Calculated properties

We ran HSE06 on a Si dangling bond (backed by three Si, a model of the Pb1 centre) with added O near the interface of Si(001) surface covered with SiO2 (distance from interface 2 into the Si: 0.7 Å) (remark: one site in one model; shallow levels aren't counted; a lower structure may be missing; the passivant also bonds to other atoms; the defect moves or rebonds away from this site; a nearby site is lower) and found that its stable charge state q for EF = EV (Si) is 1 e and its equilibrium defect charge for the Fermi level at EC of Si is 0.00 e.